r2SCAN gives MgCd4O5 in I4/mmm a ΔH_f of -1.54 eV/atom. r2SCAN gives NiFe2As (100) in #82 (9.1 Å thick film) (remark: doubtful: it includes the strain energy of another functional's geometry) an E_surf of 1.22 J/m2. rMS-RPBEl predicts that In2Se (10-10) in #164 (10.5 Å thick film) (remark: doubtful: it includes the strain energy of another functional's geometry) has an E_surf of 0.15 J/m2. HSE06 gives the (11-20) surface of LaRhGa in P63/mmc (4.4 Å film) a computed band gap of 0.00 eV.